Computed values

When a vacancy of Si next to interstitial H in alpha-quartz SiO2 (P3221) (charge -2, spin 1/2, about C1 symmetry, nucleus: O with 1 H at 1.40 Å and 1 Si at 1.55 Å, 2.77 Å from the atom with the most spin) is calculated with HSE, the a$_{iso}$(¹⁷O) is -6.08 MHz, the b(¹⁷O) in A∥ = a + 2b is -3.26 MHz, the nuclear quadrupole coupling constant of ¹⁷O is -2.85 MHz, the EFG asymmetry parameter η is 0.60, the Voronoi spin population of the atom is 0.017 electrons and the local s-channel spin population (PAW-sphere projection) is 0.001 electrons.
When a vacancy–carbon defect pair ($\mathrm{V_{O}}$–$\mathrm{C_{O}}$) in bixbyite In$_{2}$O$_{3}$ (Ia$\bar{3}$, cubic) (charge +1, spin 1/2, about C1 symmetry, nucleus: O with 4 In at 2.15 to 2.30 Å, 2.95 Å from the atom with the most spin) is calculated with DD-PBE0 on HSE06 geometries (remark: this charge is never the stable one), the a$_{iso}$(¹⁷O) is -25.3 MHz, the b(¹⁷O) in A∥ = a + 2b is -8.55 MHz, the nuclear quadrupole coupling constant of ¹⁷O is 3.10 MHz and the Voronoi spin population of the atom is 0.048 electrons.